Relaxed structures from a DFT study of Al(CH3)3 adsorbed on Al-terminated Al3Ti(110) precovered with 10.0 Cl per nm²

They can include metastable forms and reference structures, such as a clean host or a free molecule. Learned potentials proposed many of the starting structures, and made any amorphous part.

A slab (Al67C3Cl14H9Ti18), relaxed in rev-vdW-DF2 with the first 48 atoms held:
111
Lattice="10.842 0 0 -2.7105 12.9145 0 0 0 27.5" pbc="T T F"
Al 1.355 2.152 6
Al 4.066 2.152 6
Al 6.776 2.152 6
Al 9.487 2.152 6
Al -1.355 6.457 6
Al 1.355 6.457 6
Al 4.066 6.457 6
Al 6.776 6.457 6
Al -1.355 10.762 6
Al 1.355 10.762 6
Al 4.066 10.762 6
Al 6.776 10.762 6
Al 0 0 7.355
Ti 2.711 0 7.355
Al 5.421 0 7.355
Ti 8.132 0 7.355
Ti 0 4.305 7.355
Al 2.71 4.305 7.355
Ti 5.421 4.305 7.355
Al 8.132 4.305 7.355
Al 0 8.61 7.355
Ti 2.711 8.61 7.355
Al 5.421 8.61 7.355
Ti 8.131 8.61 7.355
Al 1.355 2.152 8.71
Al 4.066 2.152 8.71
Al 6.776 2.152 8.71
Al 9.487 2.152 8.71
Al -1.355 6.457 8.71
Al 1.355 6.457 8.71
Al 4.066 6.457 8.71
Al 6.776 6.457 8.71
Al -1.355 10.762 8.71
Al 1.355 10.762 8.71
Al 4.066 10.762 8.71
Al 6.776 10.762 8.71
Ti 0 0 10.066
Al 2.711 0 10.066
Ti 5.421 0 10.066
Al 8.132 0 10.066
Al 0 4.305 10.066
Ti 2.71 4.305 10.066
Al 5.421 4.305 10.066
Ti 8.132 4.305 10.066
Ti 0 8.61 10.066
Al 2.711 8.61 10.066
Ti 5.421 8.61 10.066
Al 8.131 8.61 10.066
Al 4.085 2.173 11.405
Al 6.761 2.172 11.413
Al 4.071 6.432 11.417
Al -1.361 6.483 11.425
Al 1.352 6.457 11.398
Al 6.776 6.457 11.443
Al -1.373 10.741 11.41
Al 6.792 10.742 11.411
Al 1.375 2.157 11.489
Al 9.474 2.153 11.486
Al 1.336 10.756 11.492
Al 4.08 10.761 11.487
Ti 8.132 0 12.779
Al 5.419 0.079 12.791
Ti -0.001 4.331 12.766
Ti 5.418 4.318 12.803
Al 8.131 4.338 12.782
Al 2.705 4.375 12.779
Al 0 8.538 12.775
Ti 2.709 8.575 12.766
Al 5.42 8.571 12.774
Ti 8.129 8.595 12.804
Al 8.136 12.835 12.794
Ti 0.001 12.912 12.785
Al 3.697 2.198 14.026
Al -0.981 10.703 14.042
Al 7.108 2.184 14.06
Al 6.437 10.726 14.052
Al 9.491 6.344 14.249
Al 1.356 6.466 14.198
Al 4.049 6.559 14.226
Al 6.769 6.45 14.268
Cl 0.016 2.982 14.822
Cl 2.712 9.928 14.813
Al 1.527 0.912 14.947
Al 9.332 0.945 14.911
Al 1.2 11.987 14.932
Al 4.226 11.974 14.915
Cl 5.385 3.274 15.259
Cl 8.148 9.617 15.254
Cl 2.723 5.451 15.939
Cl 0.003 7.311 15.935
Cl 8.101 5.578 16.007
Cl 5.401 7.351 15.977
Cl 8.112 2.135 16.39
Cl 0.005 10.798 16.425
Cl 5.438 10.785 16.398
Cl 10.812 0.117 16.486
Cl 2.705 2.033 16.481
Cl 2.728 12.775 16.492
H 2.179 8.371 17.724
H 0.919 4.098 18.328
H 5.225 5.326 18.317
H 3.815 8.332 18.419
H 0.11 5.671 18.522
C 2.791 7.942 18.535
H 4.242 3.86 18.57
Al 2.708 5.967 18.578
C 4.359 4.917 18.863
C 0.97 5.067 18.852
H 2.39 8.362 19.474
H 0.819 4.851 19.924
H 4.633 4.918 19.933

A slab (Al67C3Cl14H9Ti18), relaxed in rev-vdW-DF2 with the first 48 atoms held:
111
Lattice="10.842 0 0 -2.7105 12.9145 0 0 0 27.5" pbc="T T F"
Al 1.355 2.152 6
Al 4.066 2.152 6
Al 6.776 2.152 6
Al 9.487 2.152 6
Al -1.355 6.457 6
Al 1.355 6.457 6
Al 4.066 6.457 6
Al 6.776 6.457 6
Al -1.355 10.762 6
Al 1.355 10.762 6
Al 4.066 10.762 6
Al 6.776 10.762 6
Al 0 0 7.355
Ti 2.711 0 7.355
Al 5.421 0 7.355
Ti 8.132 0 7.355
Ti 0 4.305 7.355
Al 2.71 4.305 7.355
Ti 5.421 4.305 7.355
Al 8.132 4.305 7.355
Al 0 8.61 7.355
Ti 2.711 8.61 7.355
Al 5.421 8.61 7.355
Ti 8.131 8.61 7.355
Al 1.355 2.152 8.71
Al 4.066 2.152 8.71
Al 6.776 2.152 8.71
Al 9.487 2.152 8.71
Al -1.355 6.457 8.71
Al 1.355 6.457 8.71
Al 4.066 6.457 8.71
Al 6.776 6.457 8.71
Al -1.355 10.762 8.71
Al 1.355 10.762 8.71
Al 4.066 10.762 8.71
Al 6.776 10.762 8.71
Ti 0 0 10.066
Al 2.711 0 10.066
Ti 5.421 0 10.066
Al 8.132 0 10.066
Al 0 4.305 10.066
Ti 2.71 4.305 10.066
Al 5.421 4.305 10.066
Ti 8.132 4.305 10.066
Ti 0 8.61 10.066
Al 2.711 8.61 10.066
Ti 5.421 8.61 10.066
Al 8.131 8.61 10.066
Al 4.083 2.174 11.412
Al 6.758 2.171 11.407
Al 4.071 6.431 11.424
Al -1.355 6.483 11.416
Al 1.358 6.458 11.405
Al 6.776 6.458 11.433
Al -1.372 10.741 11.41
Al 6.794 10.742 11.412
Al 1.375 2.159 11.491
Al 9.473 2.152 11.484
Al 1.335 10.756 11.49
Al 4.079 10.761 11.484
Ti 2.71 0.002 12.782
Al 5.418 0.075 12.793
Ti 0.001 4.332 12.766
Ti 5.425 4.319 12.803
Al 8.136 4.342 12.775
Al 2.709 4.376 12.787
Al 0.009 8.539 12.777
Ti 2.715 8.582 12.767
Al 5.421 8.57 12.774
Ti 8.135 8.59 12.805
Al 8.133 12.84 12.792
Ti 5.42 12.91 12.783
Al 3.705 2.212 14.05
Al 7.119 2.175 14.039
Al -0.984 10.705 14.039
Al 6.433 10.729 14.05
Al 1.36 6.45 14.221
Al 9.492 6.37 14.22
Al 6.789 6.46 14.245
Al 4.07 6.558 14.249
Cl -0.024 2.986 14.822
Cl 2.718 9.922 14.816
Al 1.511 0.937 14.917
Al 9.32 0.919 14.938
Al 1.184 12.002 14.931
Al 4.217 11.969 14.925
Cl 5.44 3.278 15.258
Cl 8.137 9.643 15.251
Cl -0.047 7.308 15.935
Cl 8.126 5.408 15.979
Cl 2.745 5.635 15.967
Cl 5.498 7.35 15.984
Cl 2.712 2.152 16.393
Cl 0.005 10.783 16.413
Cl 5.43 10.808 16.424
Cl 0.023 0.121 16.489
Cl 8.12 2.025 16.468
Cl 2.703 12.782 16.493
H 9.037 8.276 18.156
H 9.925 3.914 18.318
H 7.256 8.248 18.253
H 5.677 5.295 18.372
H -0.056 5.468 18.429
H 6.608 3.792 18.602
Al 8.212 5.846 18.631
C 8.179 7.822 18.678
C -0.909 4.894 18.823
C 6.528 4.848 18.91
H 8.233 8.172 19.725
H -0.697 4.696 19.888
H 6.257 4.844 19.98

A slab (Al67C3Cl14H9Ti18), relaxed in rev-vdW-DF2 with the first 48 atoms held:
111
Lattice="10.842 0 0 -2.7105 12.9145 0 0 0 27.5" pbc="T T F"
Al 1.355 2.152 6
Al 4.066 2.152 6
Al 6.776 2.152 6
Al 9.487 2.152 6
Al -1.355 6.457 6
Al 1.355 6.457 6
Al 4.066 6.457 6
Al 6.776 6.457 6
Al -1.355 10.762 6
Al 1.355 10.762 6
Al 4.066 10.762 6
Al 6.776 10.762 6
Al 0 0 7.355
Ti 2.711 0 7.355
Al 5.421 0 7.355
Ti 8.132 0 7.355
Ti 0 4.305 7.355
Al 2.71 4.305 7.355
Ti 5.421 4.305 7.355
Al 8.132 4.305 7.355
Al 0 8.61 7.355
Ti 2.711 8.61 7.355
Al 5.421 8.61 7.355
Ti 8.131 8.61 7.355
Al 1.355 2.152 8.71
Al 4.066 2.152 8.71
Al 6.776 2.152 8.71
Al 9.487 2.152 8.71
Al -1.355 6.457 8.71
Al 1.355 6.457 8.71
Al 4.066 6.457 8.71
Al 6.776 6.457 8.71
Al -1.355 10.762 8.71
Al 1.355 10.762 8.71
Al 4.066 10.762 8.71
Al 6.776 10.762 8.71
Ti 0 0 10.066
Al 2.711 0 10.066
Ti 5.421 0 10.066
Al 8.132 0 10.066
Al 0 4.305 10.066
Ti 2.71 4.305 10.066
Al 5.421 4.305 10.066
Ti 8.132 4.305 10.066
Ti 0 8.61 10.066
Al 2.711 8.61 10.066
Ti 5.421 8.61 10.066
Al 8.131 8.61 10.066
Al 4.085 2.171 11.41
Al 6.759 2.167 11.419
Al 4.067 6.431 11.425
Al -1.359 6.487 11.429
Al 1.353 6.459 11.409
Al 6.778 6.455 11.443
Al -1.367 10.745 11.416
Al 6.805 10.749 11.363
Al 1.376 2.161 11.489
Al 9.473 2.152 11.486
Al 1.338 10.756 11.494
Al 4.082 10.761 11.482
Ti 2.708 0.003 12.776
Al 5.426 0.063 12.804
Ti -0.003 4.333 12.771
Ti 5.421 4.32 12.805
Al 8.134 4.342 12.777
Al 2.705 4.379 12.782
Al 0.002 8.556 12.796
Ti 2.711 8.586 12.768
Al 5.413 8.556 12.761
Ti 8.127 8.599 12.798
Al 8.131 12.849 12.787
Ti 5.419 12.903 12.802
Al 6.464 10.722 13.919
Al 3.7 2.211 14.038
Al 7.133 2.179 14.064
Al -1.021 10.707 14.066
Al 1.355 6.479 14.229
Al 4.061 6.564 14.25
Al 9.482 6.369 14.258
Al 6.772 6.467 14.273
Cl -0.016 2.993 14.815
Cl 2.769 9.936 14.839
Al 1.511 0.942 14.913
Al 1.182 11.999 14.909
Al 9.322 0.898 14.956
Al 4.254 11.917 14.988
Cl 5.422 3.283 15.251
Cl 8.023 9.68 15.279
Cl 8.077 5.543 15.992
Cl 2.75 5.611 15.95
Cl -0.035 7.289 15.968
Cl 5.445 7.437 15.963
Cl -0.038 10.735 16.345
Cl 8.113 2.09 16.432
Cl 2.702 2.151 16.395
Cl 0.022 0.137 16.502
Cl 2.636 12.81 16.471
Cl 5.368 11.015 16.713
H 3.161 8.302 17.701
H 2.095 9.683 18.055
C 2.904 9.056 18.462
H 6.38 8.385 18.71
Al 4.457 10.113 19.075
H 2.471 8.504 19.315
C 6.177 9.205 19.418
H 7.032 9.9 19.379
H 3.243 12.388 19.48
H 5 12.583 19.683
C 4.154 11.899 19.859
H 6.184 8.759 20.428
H 4.04 11.821 20.954

A slab (Al67C3Cl14H9Ti18), relaxed in rev-vdW-DF2 with the first 48 atoms held:
111
Lattice="10.842 0 0 -2.7105 12.9145 0 0 0 27.5" pbc="T T F"
Al 1.355 2.152 6
Al 4.066 2.152 6
Al 6.776 2.152 6
Al 9.487 2.152 6
Al -1.355 6.457 6
Al 1.355 6.457 6
Al 4.066 6.457 6
Al 6.776 6.457 6
Al -1.355 10.762 6
Al 1.355 10.762 6
Al 4.066 10.762 6
Al 6.776 10.762 6
Al 0 0 7.355
Ti 2.711 0 7.355
Al 5.421 0 7.355
Ti 8.132 0 7.355
Ti 0 4.305 7.355
Al 2.71 4.305 7.355
Ti 5.421 4.305 7.355
Al 8.132 4.305 7.355
Al 0 8.61 7.355
Ti 2.711 8.61 7.355
Al 5.421 8.61 7.355
Ti 8.131 8.61 7.355
Al 1.355 2.152 8.71
Al 4.066 2.152 8.71
Al 6.776 2.152 8.71
Al 9.487 2.152 8.71
Al -1.355 6.457 8.71
Al 1.355 6.457 8.71
Al 4.066 6.457 8.71
Al 6.776 6.457 8.71
Al -1.355 10.762 8.71
Al 1.355 10.762 8.71
Al 4.066 10.762 8.71
Al 6.776 10.762 8.71
Ti 0 0 10.066
Al 2.711 0 10.066
Ti 5.421 0 10.066
Al 8.132 0 10.066
Al 0 4.305 10.066
Ti 2.71 4.305 10.066
Al 5.421 4.305 10.066
Ti 8.132 4.305 10.066
Ti 0 8.61 10.066
Al 2.711 8.61 10.066
Ti 5.421 8.61 10.066
Al 8.131 8.61 10.066
Al 4.096 2.167 11.362
Al 6.766 2.167 11.416
Al 4.072 6.433 11.424
Al -1.361 6.483 11.43
Al 1.352 6.46 11.407
Al 6.777 6.453 11.447
Al -1.373 10.746 11.418
Al 6.795 10.744 11.411
Al 1.378 2.159 11.488
Al 9.477 2.152 11.489
Al 1.336 10.758 11.491
Al 4.081 10.759 11.484
Ti 2.708 0.011 12.802
Al 5.414 0.069 12.787
Ti 0 4.33 12.767
Ti 5.417 4.315 12.798
Al 8.132 4.323 12.792
Al 2.701 4.394 12.768
Al 0.004 8.539 12.78
Ti 2.712 8.581 12.769
Al 5.422 8.569 12.778
Ti 8.132 8.594 12.806
Al 8.142 12.848 12.804
Ti 5.418 12.909 12.774
Al 3.725 2.216 13.91
Al 7.083 2.183 14.074
Al -0.965 10.709 14.054
Al 6.444 10.726 14.05
Al 1.353 6.459 14.223
Al 4.057 6.552 14.249
Al 9.494 6.331 14.258
Al 6.769 6.434 14.28
Cl 0.052 2.974 14.84
Cl 2.706 9.925 14.816
Al 9.313 0.921 14.906
Al 4.211 11.945 14.899
Al 1.541 0.993 14.987
Al 1.18 12.042 14.967
Cl 5.299 3.238 15.277
Cl 8.154 9.619 15.251
Cl 2.724 5.543 15.924
Cl -0.015 7.326 15.945
Cl 8.105 5.565 16.009
Cl 5.424 7.353 15.994
Cl 8.078 2.161 16.347
Cl -0.002 10.816 16.436
Cl 5.436 10.774 16.388
Cl 10.767 0.105 16.47
Cl 2.742 12.775 16.501
Cl 2.653 1.906 16.711
H 0.445 4.639 17.657
H -0.614 3.259 18.04
C 0.194 3.897 18.432
H 3.67 4.583 18.641
Al 1.755 2.858 19.055
H 4.331 3.083 19.338
H -0.237 4.463 19.277
C 3.475 3.778 19.369
H 0.567 0.574 19.483
H 2.321 0.412 19.74
C 1.46 1.087 19.876
H 3.488 4.246 20.368
H 1.312 1.189 20.965

A slab (Al67C3Cl14H9Ti18), relaxed in rev-vdW-DF2 with the first 48 atoms held:
111
Lattice="10.842 0 0 -2.7105 12.9145 0 0 0 27.5" pbc="T T F"
Al 1.355 2.152 6
Al 4.066 2.152 6
Al 6.776 2.152 6
Al 9.487 2.152 6
Al -1.355 6.457 6
Al 1.355 6.457 6
Al 4.066 6.457 6
Al 6.776 6.457 6
Al -1.355 10.762 6
Al 1.355 10.762 6
Al 4.066 10.762 6
Al 6.776 10.762 6
Al 0 0 7.355
Ti 2.711 0 7.355
Al 5.421 0 7.355
Ti 8.132 0 7.355
Ti 0 4.305 7.355
Al 2.71 4.305 7.355
Ti 5.421 4.305 7.355
Al 8.132 4.305 7.355
Al 0 8.61 7.355
Ti 2.711 8.61 7.355
Al 5.421 8.61 7.355
Ti 8.131 8.61 7.355
Al 1.355 2.152 8.71
Al 4.066 2.152 8.71
Al 6.776 2.152 8.71
Al 9.487 2.152 8.71
Al -1.355 6.457 8.71
Al 1.355 6.457 8.71
Al 4.066 6.457 8.71
Al 6.776 6.457 8.71
Al -1.355 10.762 8.71
Al 1.355 10.762 8.71
Al 4.066 10.762 8.71
Al 6.776 10.762 8.71
Ti 0 0 10.066
Al 2.711 0 10.066
Ti 5.421 0 10.066
Al 8.132 0 10.066
Al 0 4.305 10.066
Ti 2.71 4.305 10.066
Al 5.421 4.305 10.066
Ti 8.132 4.305 10.066
Ti 0 8.61 10.066
Al 2.711 8.61 10.066
Ti 5.421 8.61 10.066
Al 8.131 8.61 10.066
Al 4.077 2.169 11.416
Al 6.747 2.165 11.364
Al 4.07 6.428 11.429
Al -1.357 6.484 11.425
Al 1.357 6.456 11.409
Al 6.774 6.46 11.442
Al -1.375 10.743 11.409
Al 6.793 10.748 11.419
Al 1.372 2.158 11.495
Al 9.47 2.153 11.483
Al 1.334 10.753 11.489
Al 4.079 10.763 11.486
Ti 8.133 0.011 12.802
Al 5.421 0.065 12.787
Ti -0.001 4.33 12.767
Ti 5.425 4.316 12.798
Al 2.708 4.357 12.797
Al 8.139 4.357 12.761
Al 0.005 8.535 12.782
Ti 2.713 8.581 12.772
Al 5.418 8.572 12.777
Ti 8.131 8.594 12.805
Ti 0.002 12.91 12.776
Al 8.126 12.851 12.804
Al 7.087 2.192 13.92
Al -0.991 10.703 14.039
Al 3.73 2.206 14.065
Al 6.417 10.735 14.063
Al 9.492 6.349 14.25
Al 1.354 6.433 14.229
Al 6.78 6.447 14.271
Al 4.07 6.544 14.258
Cl -0.058 2.977 14.839
Cl 2.725 9.921 14.816
Al 1.529 0.911 14.912
Al 1.201 11.968 14.911
Al 9.3 1 14.987
Al 4.232 12.02 14.958
Cl 5.526 3.234 15.278
Cl 8.129 9.632 15.251
Cl -0.039 7.304 15.95
Cl 8.108 5.478 15.963
Cl 2.745 5.625 15.969
Cl 5.475 7.371 15.991
Cl 2.748 2.176 16.347
Cl 0.007 10.764 16.396
Cl 5.438 10.826 16.434
Cl 0.072 0.106 16.474
Cl 2.687 12.776 16.502
Cl 8.182 1.904 16.709
H -0.426 4.606 17.713
H 0.607 3.201 18.072
C -0.191 3.845 18.474
H 7.202 4.609 18.706
Al 9.071 2.823 19.076
H 6.494 3.093 19.313
H 0.249 4.386 19.331
C 7.365 3.765 19.395
H 10.214 0.511 19.482
H 8.455 0.381 19.725
C 9.329 1.036 19.875
H 7.34 4.183 20.416
H 9.47 1.122 20.966
